DFT results

[DFT (r2SCAN)] AgIn3 (P-6m2), (11-20) surface, 4.8 Å film: mean distance to the nearest neighbour = 2.889 Å, distance between the film's outermost nuclei = 3.427 Å, shortest distance between two atoms = 2.743 Å
[DFT-PBEsol] (110)-oriented L21 Co2MnGa surface, 8.0-Å-thick slab: mean distance to the nearest neighbour = 2.401 Å, distance between the film's outermost nuclei = 6.311 Å, shortest distance between two atoms = 2.348 Å
[DFT (r2SCAN)] (010)-oriented ordered CdS0.6Se0.4 surface (Cm, monoclinic), 6.3-Å-thick slab: mean distance to the nearest neighbour = 2.519 Å, distance between the film's outermost nuclei = 4.694 Å, shortest distance between two atoms = 2.467 Å
[DFT (r2SCAN)] Ti5In (Amm2), (010) surface, 8.8 Å film: mean distance to the nearest neighbour = 2.706 Å, distance between the film's outermost nuclei = 7.311 Å, shortest distance between two atoms = 2.606 Å
[DFT (r2SCAN)] Au2Cu2SnSb (I4mm), (100) surface, 8.3 Å film: mean distance to the nearest neighbour = 2.633 Å, distance between the film's outermost nuclei = 6.517 Å, shortest distance between two atoms = 2.591 Å
[DFT (r2SCAN)] (001)-oriented YNi2Zn surface (Pmma, orthorhombic), 6.5-Å-thick slab: mean distance to the nearest neighbour = 2.487 Å, distance between the film's outermost nuclei = 4.277 Å, shortest distance between two atoms = 2.425 Å
[DFT-PBEsol] Mo2Zn, (10-10)-cut slab, t_film ≈ 12 Å, surface ∥ parent {211}_cubic, outermost Mo → W: mean distance to the nearest neighbour = 2.528 Å, height between the outermost atoms = 9.742 Å, distance from a replaced site to the nearest atom of the rest of the film = 2.427 Å
[hybrid DFT (HSE06)] YTaN2O (Pnma), (110) surface, 9.2 Å film: mean distance to the nearest neighbour = 1.982 Å, distance between the film's outermost nuclei = 9.048 Å, shortest distance between two atoms = 1.865 Å
[DFT (r2SCAN)] (001)-oriented RuIr surface (Pmma, orthorhombic), 9.4-Å-thick slab: mean distance to the nearest neighbour = 2.629 Å, distance between the film's outermost nuclei = 7.568 Å, shortest distance between two atoms = 2.619 Å
[r2SCAN+rVV10] PbSnSe2 (R3m, rhombohedral), freestanding sheet, 3-layer-thick film: mean distance to the nearest neighbour = 2.813 Å, height between the outermost atoms = 21.57 Å, mean spacing of the layers = 8.106 Å
[DFT (r2SCAN)] Ba2AuSi (R3m), (11-20) surface, 8.9 Å film: mean distance to the nearest neighbour = 2.877 Å, distance between the film's outermost nuclei = 6.979 Å, shortest distance between two atoms = 2.467 Å
[DFT-PBEsol] (110)-oriented NiAu3 surface (P4/mmm, tetragonal), 8.2-Å-thick slab: mean distance to the nearest neighbour = 2.638 Å, distance between the film's outermost nuclei = 6.128 Å, shortest distance between two atoms = 2.533 Å
[DFT-PBEsol] (001)-oriented ordered Ga0.5Al0.5Cl2 surface (P21/c, monoclinic), 14.1-Å-thick slab: mean distance to the nearest neighbour = 2.281 Å, distance between the film's outermost nuclei = 13.10 Å, shortest distance between two atoms = 2.146 Å
[HSE06+D3] Mo2S2SeTe (C2/m, monoclinic), freestanding sheet, 2-layer-thick film: mean distance to the nearest neighbour = 2.451 Å, height between the outermost atoms = 10.44 Å, mean spacing of the layers = 6.960 Å
[DFT (r2SCAN)] Zr4Ag (I4/m), (110) surface, 15.1 Å film: mean distance to the nearest neighbour = 2.963 Å, distance between the film's outermost nuclei = 13.49 Å, shortest distance between two atoms = 2.844 Å
[DFT (r2SCAN)] (010)-oriented InGa2P2Sb surface (Imm2, orthorhombic), 10.3-Å-thick slab: mean distance to the nearest neighbour = 2.454 Å, distance between the film's outermost nuclei = 9.136 Å, shortest distance between two atoms = 2.338 Å